Calculated properties

[r²SCAN] LaAg2InF8 in P2/m: K/G = 3.57, v_l = 4.09 km/s, transverse sound velocity = 1.85 km/s, average sound speed v_avg = 2.08 km/s, Debye temperature = 254 K, minimum lattice thermal conductivity = 0.72 W m-1 K-1
[r²SCAN] Sr3YIrO6 in R-3c: K/G = 1.90, v_l = 5.48 km/s, transverse sound velocity = 3.05 km/s, average sound speed v_avg = 3.40 km/s, Debye temperature = 417 K, minimum lattice thermal conductivity = 1.1 W m-1 K-1
[r²SCAN] BaPt2GeSb in P21/m (remark: metallic, and in good metals electrons carry most of the heat): K/G = 3.91, v_l = 3.39 km/s, transverse sound velocity = 1.48 km/s, average sound speed v_avg = 1.67 km/s, Debye temperature = 176 K, minimum lattice thermal conductivity = 0.44 W m-1 K-1
[r²SCAN] Ca3Ag7Zn2 in R-3m (remark: metallic, and in good metals electrons carry most of the heat): K/G = 3.78, v_l = 3.69 km/s, transverse sound velocity = 1.63 km/s, average sound speed v_avg = 1.84 km/s, Debye temperature = 200 K, minimum lattice thermal conductivity = 0.51 W m-1 K-1